Simulation summary

Calculations on orthorhombic CoK3O4Pd in Cmcm, no. 63 with DFT-r2SCAN yield a net magnetic moment of 0.00 μB/atom.

Calculations on orthorhombic F12LiNi5 in Cmmm, no. 65 with PBE+U yield a net magnetic moment of 0.50 μB/atom.

With DFT-HSE06, we obtain for rhombohedral CsNdTe2 in R-3m, no. 166 a net magnetic moment of 0.74 μB/atom.

Calculations on cubic chromium mononitride with DFT-PBE (remark: not the ground state) yield a net magnetic moment of 1.32 μB/atom.

Calculations on rhombohedral CsF9Ni3Rb2 in R-3m, no. 166 with DFT-r2SCAN yield a net magnetic moment of 0.13 μB/atom.

Calculations on cubic nickel dichloride in Fm-3m, no. 225 (3 GPa) with rev-vdW-DF2 yield a net magnetic moment of 0.67 μB/atom.

Calculations on tetragonal AlFeO6Sc2 in P4/mmm, no. 123 (12 GPa) with DFT-PBE yield a net magnetic moment of 0.12 μB/atom.

Calculations on hexagonal ReS2Se2W in P-6m2, no. 187 (2 GPa) with SCAN yield a net magnetic moment of 0.10 μB/atom.